Computed values

At the ωB97X-D3(BJ) level, gaseous Cu(acac)(thf) (name: (acetylacetonato)(tetrahydrofuran)copper) shows a net Hirshfeld charge on the Cu atom of 0.31 e, a Hirshfeld charge on the acac ligand of -0.48 e and a Hirshfeld group charge of tetrahydrofuran of 0.17 e.